Computed values

Compound, Space group, Case, Theory, Remark, Result
the reaction RhCp(CO)2* → RhCp(CO)* + CO* on Rh(100), -, -, harmonic transition-state theory on r2SCAN+rVV10//rev-vdW-DF2, the same calculation in rev-vdW-DF2 missed its lab check on barriers, log10 of the reactive uptake coefficient per gas-surface collision at T = 300 °C 0.0
hydroxylated (001) surface of monoclinic HfO2 with 7.6 bridging OH per nm², -, "recoil ejection of O from the surface, PKA: O with 3 O–Hf bonds to the surface, depth from topmost atom: 2.22 Å, direction: outward normal, cell: 1.06 nm², temperature: 0 K", HSE06 on r2SCAN geometries, not checked against measurements, unrelaxed removal energy of neutral O (all atoms fixed) 9.52 eV
monoclinic ZrO2, P21/c, "Y on Zr's site next to a vacancy of O, charge 0, spin 1/2, on the O site with 3 Zr at a mean 2.09 Å, about C1 symmetry, nucleus: Zr with 6 O at 2.04 to 2.26 Å, with the most spin", HSE, -, Voronoi atomic spin population ρ 0.307 electrons; Ns↑ − Ns↓ in the atom's PAW sphere 0.025 electrons; p-projected spin magnetization within the atom's PAW sphere 0.008 electrons; d-orbital spin population in the atom's PAW sphere 0.112 electrons; f-orbital spin population in the atom's PAW sphere 0.001 electrons
the reaction SiBr2Cl2* → SiBrCl2* + Br* on Si-terminated ZrSi2(021) (axes c < a < b), -, -, optB88-vdW//rev-vdW-DF2, not checked against measurements, reaction energy at infinite separation of the adsorbed species -1.75 eV
(101) face of alpha-cristobalite SiO2 with 2.4 O-bound trimethylsilyl groups and 2.4 OH groups per square nanometre, -, "S atom (bonded to C and Si of the surface) of reacted atomic S (turned into CH3S (with CH3 from the slab, on Si)), adsorbed at a surface density of 0.61 × 10¹⁴ per cm²", PBEsol ΔSCF on r2SCAN+rVV10 geometries, "its lab check passed, but had no case like this; one of several forms of this termination; other products may be lower", "S 2p3/2 binding energy (referenced to the vacuum level of the adsorbate-free surface, calibrated to one measured line) 167.23 eV"
amorphous In-Ga mixed oxide with a molar In-to-Ga ratio of 1:5, -, "Ga atom (neighbours O at 1.86, 1.88, 1.90, 1.97 and 2.00 Å; nearest metal Ga at 2.85 Å; 5.46 Å from the defect) at an O vacancy (charge +1; the missing O was bonded to 1 In and 2 Ga; nearest metals In at 2.1 Å, Ga at 2.2 Å, Ga at 2.4 Å, Ga at 2.8 Å and Ga at 2.8 Å)", r²SCAN, a learned potential made the glass; this form is never the stable one in HSE06, Ns↑ − Ns↓ in the atom's PAW sphere 0.003 electrons; p-projected spin density integrated over the atomic PAW sphere 0.002 electrons; d-orbital spin population in the atom's PAW sphere 0.001 electrons
diffusion of the interstitial C along the coincidence interface of C54 TiSi2(001) with Ru(0001), -, "matched at 1:3 surface cells, rotated by 29.9°, Ru strained by 2% and 1.4%, with a the shortest axis and c the longest", GGA-PBEsol, the same calculation in r2SCAN missed its lab check; an idealized interface, "migration barrier along [110] 1.31 eV; in-plane migration barrier perpendicular to [110] 1.50 eV; minimum migration barrier over directions, relative to the bulk value 0.36 eV; migration barrier in the easiest direction minus the bulk's, plus the segregation energy -0.32 eV"
cubic Pd, "Fm-3m, No. 225", "one iodine atom captured by a single vacancy, vacancies in thermal equilibrium, I2 partial pressure of 1 bar, neglecting compound formation", r2SCAN+rVV10 on rescaled r2SCAN geometries, "not checked against measurements; run without spin, though r2SCAN would give the crystal moments", log10 of the iodine solubility (atoms per host atom) at 100 °C -8.7; log10 of the iodine solubility (atoms per host atom) at 400 °C -6.7; log10 of the iodine solubility (atoms per host atom) at 800 °C -5.7
Al2O3 on the As-terminated In0.5Ga0.5As(001) surface, -, O atom (bonded to 3 Al at 1.76 to 1.87 Å; 3.2 Å from the defect's centre; 5.0 Å into the amorphous Al2O3 from the interface) at an O vacancy (charge 0; 2.8 Å into the amorphous Al2O3 from the interface) in a stack, PBEsol ΔSCF on HSE06 geometries, atoms' shifts narrowly missed their lab check; one small model of the interface; the alloy is an ordered stand-in, final-state contribution to the O 1s core-level shift relative to the same atom without the defect -0.14 eV
amorphous In-Ga-Zn oxide (In:Ga:Zn = 4:1:1), -, "O vacancy (charge +1; the missing O was bonded to 2 In, 1 Ga and 1 Zn; nearest metals Zn at 1.9 Å, Ga at 2.0 Å, In at 2.5 Å, In at 2.7 Å and Ga at 3.2 Å)", r²SCAN, not checked against measurements; a learned potential made the glass; the structure isn't a minimum in HSE06; this form is never the stable one in HSE06, "rms width of the whole ESR spectrum from In, Ga and H hyperfine coupling 46.1 mT; residual In, Ga and H hyperfine-induced ESR width without the dominant nucleus (SD of the full spectrum about its centre) 7.7 mT; spin delocalization (participation ratio, fraction of the ~170-atom cell) 0.048"
initially clean MgO(100) with 8.5 adsorbed HBr molecules per nm², -, surface unit cell of 1.41 nm², HSE06//r2SCAN+rVV10, "a rebuilt layer, which a real surface needn't reach", "vacuum level shift relative to the unmodified surface, referenced to the electrostatic potential deep in the slab 2.26 eV"
amorphous Ga-Zn mixed oxide with a molar Ga-to-Zn ratio of 1:1, -, "Zn atom (bonded to 4 O; 3.26 Å from the defect) at interstitial H (charge +1; as a hydroxyl; nearest metals Zn at 2.4 Å, Zn at 2.5 Å, Zn at 2.5 Å, Ga at 3.0 Å and Zn at 3.0 Å)", r²SCAN, "such values missed their lab check; a learned potential made the glass; the sign means little, as η is near 1", ⁶⁷Zn quadrupolar coupling constant C_Q -29.6 MHz; EFG tensor asymmetry 0.93
CdTe, -, "complex formed by phosphorus on the tellurium site and arsenic on the tellurium site, charge +2, C1 symmetry, further mode above the host's phonon bands: the 3rd highest of 4 calculated, largest on a Cd with 3 Te as neighbours", r²SCAN, "the defect has a further local mode, which wasn't calculated", harmonic wavenumber 170 1/cm
Ir(hfac)(CO)2* → Ir(hfac)(CO)* + CO* on Ir(111) with 11.2 Al atoms nm⁻² preadsorbed, -, "1.61 nm² cell, hfac: hexafluoroacetylacetonate", RPBE//rev-vdW-DF2, the surface itself rearranges; the search may have missed a lower arrangement of the layer, transition-state energy relative to the gas-phase reactant -2.57 eV
"Ti(OiPr)4 adsorbed on hydroxylated bixbyite In2O3(111), with 3.4 bridging OH per nm²", -, "molecular adsorbate, areal density 0.56 nm⁻²", ωB97M-V//r2SCAN+rVV10, not checked against measurements, binding energy to the surface (negative if bound) -2.62 eV
hexagonal NbSi2, "P6_222, No. 180", "silicon vacancy migration, self-diffusion, X-rich limits taken at the pure elements or where vacancies form spontaneously, without other compounds of the system", PBEsol on r2SCAN geometries, the same calculation in r2SCAN missed its lab check; diffusion in real samples may be far faster, diffusion activation energy at the equilibrium vacancy concentration under Nb-rich conditions 2.46 eV; diffusion activation energy at the equilibrium vacancy concentration under Si-rich conditions 3.44 eV
uncovered (0001) face of ruthenium, -, "band of the wag of H bonded to Ru and Si (2 modes per cell) at the reacting site after the step SiH3(NiPr2) → SiH3* + NiPr2*, 1.0 nm² supercell", r2SCAN+rVV10, such values missed their lab check in r2SCAN+rVV10; the product may have lower forms, harmonic vibrational frequency (intensity-weighted average) 486 1/cm; ν̃_harm with H replaced by ²H 347 1/cm
H transfer from adsorbed CH3CHCHC to the Si/Ti-terminated C54-TiSi2(131) surface (unit cell with a < b < c) to give CH2CHCHC* and H*, -, -, optB88-vdW//rev-vdW-DF2, the same calculation in rev-vdW-DF2 missed its lab check, "intrinsic activation energy of the surface step, from the adsorbed reactant 0.62 eV"
"two-layer CaI2 in parallel orientation (bottom layer AbC, top layer BcA)", -, "anion positions in capital letters, lowest atomic plane first", HSE06 on r2SCAN+rVV10 geometries, not checked against measurements, calculated electronic band gap 4.85 eV
amorphous In-Zn mixed oxide with a molar In-to-Zn ratio of 5:1, -, "In atom (bonded to 5 O; 2.26 Å from the defect) at an O vacancy with one H 4.1 Å away (charge +1; as H on metal; the missing O was bonded to 4 In; the metals nearest to the vacant site are In at 2.2 Å, In at 2.3 Å, In at 2.5 Å, In at 2.7 Å and Zn at 2.9 Å)", r²SCAN, "such values missed their lab check, which had only other elements; a learned potential made the glass", ¹¹⁵In nuclear quadrupole coupling constant (C_Q) -196 MHz; EFG tensor asymmetry 0.25
Ni(CO)4* → Ni(CO)3* + CO* on Si-terminated NiSi2(111) with 5.2 CH3 nm⁻² preadsorbed, -, 1.15 nm² surface supercell, harmonic transition-state theory on r2SCAN+rVV10//rev-vdW-DF2, "the same calculation in rev-vdW-DF2 missed its lab check on clean surfaces' barriers; may be too fast, as any rise to the separated fragments isn't counted", decadic logarithm of the forward rate coefficient in s⁻¹ at 200 °C 7.3; decadic logarithm of the forward rate coefficient in s⁻¹ at 300 °C 7.9; decadic logarithm of the forward rate coefficient in s⁻¹ at 400 °C 8.3
(100) HfF4 surface, -, "ligand transfer F* + SiBr4 → Br* + SiFBr3, which hands Br to a top Hf atom (originally bonded to 6 F), surface unit cell of 1.52 nm²", ωB97M-V//r2SCAN+rVV10, not checked against measurements; the product has a lower form, energy of reaction between the separated reactants and the separated products 0.07 eV; reaction energy of the product desorption step 0.87 eV
amorphous InGaZnO4 with 6.9 OH per nm², -, "band of the C-C stretch of CH3 bonded to C (mixed with the rock of CH3 bonded to C; antisymmetric N-C stretch of CH2 bonded to C and N; the higher in wavenumber of 2 such; one mode per cell) at the reacting site before the step O-SiH2(NEt2)* + H2O → O-SiH2(OH)* + HNEt2 (earlier: SiH2(NEt2)2 binds at O-H and loses NEt2 as HNEt2), 1.2 nm² cell", GGA-PBEsol, "not checked against measurements; one small patch, and a learned potential made the glass", IR band intensity per simulation cell (electric field along the surface normal) 0.1 km/mol
amorphous 5:1:6 indium-gallium-zinc oxide, -, "O atom (bonded to 1 In and 3 Zn; 3.76 Å from the defect) at an O vacancy (charge 0; the missing O was bonded to 2 In and 2 Zn; nearest metals In at 1.7 Å, Zn at 1.7 Å, In at 2.4 Å, Zn at 2.7 Å and Zn at 3.1 Å)", r²SCAN, such values missed their lab check; a learned potential made the glass, nuclear quadrupole coupling constant C_Q of ¹⁷O -1.37 MHz; EFG tensor asymmetry 0.60
orthorhombic (Pca2_1) Hf0.5Zr0.5O2(001) ferroelectric capacitor with O-terminated IrO2(100) electrodes at zero bias, -, "8 cation planes thick, ordered alloy, rutile IrO2 strained to fit the film, abrupt single-domain model, polarization counted from cubic fluorite, with 1/2 O added and 1/2 H added for each outermost cation at its top interface, polarized toward the top interface", r2SCAN+rVV10, not checked against measurements; the reference film became distorted at an interface; includes any change in the interface's reconstruction, "energy change from the stoichiometric interface relative to O2 and H2 at 0 K, uncorrected -2.24 eV per OH added"
P21/c Hf0.5Zr0.5O2 with 6.25% of the cations replaced by La and 6.25% by Ta, -, "film constrained in plane to the (001) net of the polar phase, biaxially strained by +2%, own lowest-energy orientation, alloy modeled by one Hf14Zr14La2Ta2O64 SQS", r2SCAN+rVV10, -, mean atomic charge of La from Bader analysis 2.15 e; mean atomic charge of Hf from Bader analysis 2.72 e; mean atomic charge of Zr from Bader analysis 2.68 e; mean atomic charge of Ta from Bader analysis 3.03 e; mean atomic charge of O from Bader analysis -1.34 e
CoCp(CO)2 adsorbed on Si-terminated CoSi2(111) precovered with 8.1 Cl per nm², -, 1.49 nm² surface supercell, optB88-vdW//rev-vdW-DF2, the same calculation in rev-vdW-DF2 missed its lab check on clean surfaces; the surface itself rearranges; it binds differently on the clean surface, ΔE_ads relative to the clean surface (positive = weaker adsorption) 0.69 eV
solid Al(C9H15N2)2(Me) (C9H15N2 has SMILES CC(C)(C)NCc1ccc[n-]1), -, "molecular solid crystallizing in P21/c, primitive cell containing 8 formula units", PBE0-D4//rev-vdW-DF2, the same calculation in rev-vdW-DF2 missed its lab check on differences between like compounds, "sublimation energy at 0 K without ZPE 119.9 kJ/mol; sublimation enthalpy at 298 K, estimated as the static lattice energy magnitude minus 2RT 114.9 kJ/mol; ΔE_disp (D4 part of the static sublimation energy) 124.9 kJ/mol"
vitreous Zr2Al2O7, -, one triplet O2 molecule, transition-state theory on r2SCAN+rVV10, "not checked against measurements; a learned potential made the glass; the search can miss sites where the gas takes an electron or reacts; for the intact gas, which may also react with the glass; may be too low, as a cell with no path isn't counted; uncertain by an order of magnitude or more; a real film may be far more permeable; in some cells the gas is partly an ion, which semilocal DFT favours, or some of the gas's spin passes to the glass, or a lower path may be missing", "3-cell median of log₁₀ permeability at 25 °C in the dilute limit, with permeability in mol·m/(m²·s·Pa) -89.9; 3-cell median of log₁₀ permeability at 200 °C in the dilute limit, with permeability in mol·m/(m²·s·Pa) -62.4; 3-cell median of log₁₀ permeability at 400 °C in the dilute limit, with permeability in mol·m/(m²·s·Pa) -48.5"
reaction WH2Cp2* + O* → WH2(cyclo[CCHCHCHCH])(Cp)* + OH* on W(110), -, -, harmonic transition-state theory on RPBE//rev-vdW-DF2, "an adsorbate's ring lies on the surface, and has nearly left its metal", "log10 of the forward rate coefficient in s⁻¹ per surface site at 200 °C, for unit coverages of the reactants -3.0; log10 of the forward rate coefficient in s⁻¹ per surface site at 300 °C, for unit coverages of the reactants -0.2; log10 of the forward rate coefficient in s⁻¹ per surface site at 400 °C, for unit coverages of the reactants 1.8; log10 kb (s⁻¹ per site, unit coverages) at 300 °C 3.7"
Mn-substituted wurtzite ZnO (4.17% cation-site substitution), -, "σ = 0, monodomain, single SQS configuration, Zn46Mn2O48", HSE, the same calculation in r2SCAN+rVV10 missed its lab check, "d33 10.2 pm/V; d31 -5.0 pm/V; d15 -10.3 pm/V; d33,f (clamped film, along c) 5.39 pm/V"
gaseous LaH(iPr)2, -, name: hydridodiisopropyllanthanum, G0W0@ωB97X-D3(BJ)//ωB97X-D3(BJ), not checked against measurements, "ionization energy of occupied level 7, counted from the highest, degenerate levels grouped 14.2 eV; ionization energy of occupied level 8, counted from the highest, degenerate levels grouped 14.5 eV; ionization energy of occupied level 9, counted from the highest, degenerate levels grouped 14.9 eV; ionization energy of occupied level 10, counted from the highest, degenerate levels grouped 15.4 eV; ionization energy of occupied level 11, counted from the highest, degenerate levels grouped 18.5 eV; ionization energy of occupied level 12, counted from the highest, degenerate levels grouped 22.3 eV"